First-principles data

At the PET-OMat-S (machine-learned potential) level, alpha-CsSO2F (Pnma) (-2% biaxial strain in the (001) plane) shows a strain energy Es of 1.518 meV per atom and a mean in-plane normal stress in the tension-positive convention of -0.484 GPa. According to PET-OMat-S (machine-learned potential), O6RuSr2Ti (P4/mmm) (+1.5% equibiaxial strain in (001)) has a strain energy Es of 5.308 meV per atom and a mean in-plane normal stress in the tension-positive convention of 4.446 GPa. At the GGA-PBE level, a two-dimensional crystal of molybdic anhydride (+0.8% in-plane biaxial strain) shows a strain energy Es of 0.688 meV per atom and a mean normal membrane stress (tension positive) of 1.001 N/m. At the GGA-PBE level, Al4AsSb3 (R3m) (+3% biaxial strain in the (0001) plane) shows a strain energy Es of 17.46 meV per atom and a mean in-plane normal stress in the tension-positive convention of 3.098 GPa. According to MACE-MPA-0 (machine-learned potential), Sr3GaNbO7 (I4mm) (+2% biaxial strain in the (001) plane) has a strain energy Es of 6.069 meV per atom and a mean in-plane normal stress in the tension-positive convention of 3.413 GPa. At the r²SCAN level, phenacite-type trigermanium tetranitride (uniaxial [0001] strain of +1.6%, laterally clamped) shows a strain energy Es of 4.166 meV per atom and a uniaxial stress (tension positive) of 6.647 GPa. At the GGA-PBE level, a sheet of HfZrNbSe6 (-0.75% biaxial strain in its plane) shows a strain energy Es of 1.193 meV per atom and a mean normal membrane stress (tension positive) of -0.622 N/m. At the GGA-PBEsol level, marcasite-type ruthenium diarsenide (Pnnm) (+2.4% equibiaxial strain in (001)) shows a strain energy Es of 23.76 meV per atom and a mean in-plane normal stress in the tension-positive convention of 9.345 GPa. According to SevenNet-0 (machine-learned potential), Co2Fe (C2/m) (+3% biaxial (001) strain at constant perpendicular cell length) has a strain energy Es of 11.56 meV per atom and a mean in-plane normal stress in the tension-positive convention of 6.103 GPa. According to PET-MAD-S 1.6 (machine-learned potential), Cu6S5Se (P3m1) (sheared by +4.5% between the [0001] and [1-100] axes) has a strain energy Es of 1.148 meV per atom and a shear component of the stress tensor of 0.517 GPa. According to PET-OMat-S (machine-learned potential), a two-dimensional crystal of SSeW (-1% in-plane biaxial strain) has a strain energy Es of 2.993 meV per atom and a mean normal membrane stress (tension positive) of -1.608 N/m. According to r²SCAN, CdPb3S6Sn2 (Cmmm) (-0.75% equibiaxial strain in (100)) has a strain energy Es of 1.436 meV per atom and a mean in-plane normal stress in the tension-positive convention of -1.146 GPa. At the rVV10 level, 2H-tungsten(IV) selenide (-3% biaxial (0001) strain at constant perpendicular cell length) shows a strain energy Es of 27.88 meV per atom and a mean in-plane normal stress in the tension-positive convention of -7.368 GPa. According to PET-OMAD-S (machine-learned potential), MoSi6W2 (C222) (sheared by +6.75% between the [100] and [001] axes) has a strain energy Es of 23.85 meV per atom and a shear component of the stress tensor of 8.563 GPa. According to GGA-PBE, AlGaIn2Sb4 (Cm) (+4.5% equibiaxial strain in (001)) has a strain energy Es of 28.24 meV per atom and a mean in-plane normal stress in the tension-positive convention of 2.904 GPa. At the GFN1-xTB (tight binding) level, SnSiGe2 (R-3m) (+2.25% biaxial strain in the (0001) plane, other dimensions held) shows a strain energy Es of 9.567 meV per atom and a mean in-plane normal stress in the tension-positive convention of 2.478 GPa. At the PET-OMat-S (machine-learned potential) level, CuMnSb (I-4m2) (+2% [001] uniaxial strain) shows a strain energy Es of 1.064 meV per atom and a uniaxial stress (tension positive) of 0.884 GPa. According to SevenNet-l3i5 (machine-learned potential), AlB2Fe2 MAB phase (+1% equibiaxial strain in (100)) has a strain energy Es of 0.916 meV per atom and a mean in-plane normal stress in the tension-positive convention of 1.638 GPa. According to PET-OMAD-S (machine-learned potential), CdN2RbY (P222) (-1.2% equibiaxial strain in (100)) has a strain energy Es of 2.160 meV per atom and a mean in-plane normal stress in the tension-positive convention of -1.208 GPa. At the PET-OMAD-S+D3(BJ) (machine-learned potential) level, GeO6Sc2Ti (R3) (-1% equibiaxial strain in (0001)) shows a strain energy Es of 1.904 meV per atom and a mean in-plane normal stress in the tension-positive convention of -2.603 GPa. According to PET-OMat-S (machine-learned potential), ZrTiSiGe (Pmm2) (-3% uniaxial strain along [100]) has a strain energy Es of 1.306 meV per atom and a uniaxial stress (tension positive) of -2.044 GPa. According to MACE-MPA-0 (machine-learned potential), AsNbPTa (Imm2) (-1% equibiaxial strain in (001)) has a strain energy Es of 4.138 meV per atom and a mean in-plane normal stress in the tension-positive convention of -4.096 GPa. According to PET-OMat-S (machine-learned potential), zinc-blende aluminium arsenide (F-43m) (sheared by +4.5% between the [110] and [001] axes) has a strain energy Es of 7.834 meV per atom and a shear component of the stress tensor of 2.365 GPa. At the r²SCAN+rVV10 level, PtS3Se3Sn2 (Cm) (+1.6% equibiaxial strain in (001)) shows a strain energy Es of 5.639 meV per atom and a mean in-plane normal stress in the tension-positive convention of 2.397 GPa. According to PBE+D3, Al2GaIn2Sb5 (R3m) (uniaxial [1-100] strain of +1%, laterally clamped) has a strain energy Es of 0.854 meV per atom and a uniaxial stress (tension positive) of 0.828 GPa. At the GFN1-xTB (tight binding) level, cubic aluminum monophosphide (-1% equibiaxial strain in (110)) shows a strain energy Es of 1.925 meV per atom and a mean in-plane normal stress in the tension-positive convention of -1.455 GPa. At the MACE-MPA-0 (machine-learned potential) level, Al2AsGa2Sb3 (R3m) (-1.5% biaxial (0001) strain at constant perpendicular cell length) shows a strain energy Es of 5.290 meV per atom and a mean in-plane normal stress in the tension-positive convention of -2.062 GPa. At the r²SCAN level, ordered Hf0.5Ti0.5S2 (I-4m2) (+1.5% equibiaxial strain in (100)) shows a strain energy Es of 3.412 meV per atom and a mean in-plane normal stress in the tension-positive convention of 1.760 GPa. According to PET-MAD-S 1.6+D3(BJ) (machine-learned potential), ordered Ge0.75Si0.25O2 (P2/m) (+1% equibiaxial strain in (100)) has a strain energy Es of 2.623 meV per atom and a mean in-plane normal stress in the tension-positive convention of 4.687 GPa. At the PET-MAD-S 1.6 (machine-learned potential) level, PtRu3 (P-6m2) (-1% equibiaxial strain in (0001)) shows a strain energy Es of 4.715 meV per atom and a mean in-plane normal stress in the tension-positive convention of -5.564 GPa. According to GFN1-xTB (tight binding), AlAsGaP (Pmm2) (+1% equibiaxial strain in (001)) has a strain energy Es of 1.297 meV per atom and a mean in-plane normal stress in the tension-positive convention of 0.896 GPa. According to SevenNet-0 (machine-learned potential), GeSi3 (P2/m) (-0.8% biaxial strain in the (100) plane) has a strain energy Es of 1.338 meV per atom and a mean in-plane normal stress in the tension-positive convention of -1.275 GPa.